Simulation summary

We ran optB86b-vdW on r2SCAN geometries on the In interstitial in HfN [#225] (remark: not checked against measurements; it pushes an atom of N off its site) and found that its In defect formation energy (reference: elemental bulk In) is 12.88 eV.
We ran r2SCAN molecular dynamics on the recoil ejection of SiH from the surface of 4H-SiC(0001):H, one H per outermost Si atom (kick 25° from the outward normal at a random open azimuth to the group SiH as a whole, which has 3 Si-C bonds to the surface and whose Si lies 1.49 Å below the highest atom, 0.98 nm² cell at 0 K, one trajectory after a recoil of 14.91 eV) and found that its peak force opposing SiH ejection is 7.40 eV/Å, its upward displacement of the SiH at maximum restoring force is 0.950 angstrom, its θ of ejected SiH (from the normal, on clearing the surface) is 56 °, its in-plane translational energy of SiH on leaving the surface is 1.85 eV, its internal kinetic energy of SiH at the moment of escape is 0.01 eV and its kinetic energy in the slab upon escape of the SiH species is 1.18 eV.